Computed values

According to a mean-field microkinetic model on RPBE//rev-vdW-DF2 (worse than guessing on published processes), AB-type Cu-on-Cu(111) thermal ALD (A = Cu(acac)2, B = Al(CH3)3) (doses: 10 Pa for 2 s then 100 Pa for 10 s, with 5 s purges, acac: acetylacetonate) (remark: this model missed its lab check; the precursor already loosens a ligand as it lands; the model has no sink for the precursor's carbon, so any that stays limits growth; no growth of Cu, with solid C favoured; that may be false, as this functional puts deposition too far uphill) has a net growth per cycle (GPC) of Cu at 300 °C of 0.00 atoms/nm².